Simulation summary

Within PET-OMat-S (machine-learned potential), NbRu<sub>2</sub>NiAl<sub>2</sub>(010) surface (Amm2) (4.2 Å thick film) is found to have a surface formation energy of 1.98 J/m2.